r²SCAN gives Al1 Pt2 Sr2 (C2/c) an ε_1 at 633 nm of -3.3 and an ε″(633 nm) of 15. r²SCAN gives Ag6 Ca12 In1 (Im-3) an ε_1 at 633 nm of -9.1 and an ε″(633 nm) of 11. r²SCAN gives CaCu2Sn (P63/mmc) an ε_1 at 633 nm of -4.9 and an ε″(633 nm) of 11. r²SCAN gives Hg3 Li5 (Cmmm) an ε_1 at 633 nm of -21 and an ε″(633 nm) of 11. r²SCAN predicts that Ti4Ir5Ga (P4/mmm) has an ε_1 at 633 nm of 16 and an ε″(633 nm) of 25. r²SCAN gives Sc2RuAl4Ge2 (I4/mmm) an ε_1 at 633 nm of 4.8 and an ε″(633 nm) of 15. r²SCAN predicts that ScPtAs (P-62m) has an ε_1 at 633 nm of 11 and an ε″(633 nm) of 19. r²SCAN gives Au4 Zn3 (R-3m) an ε_1 at 633 nm of -20 and an ε″(633 nm) of 6.6.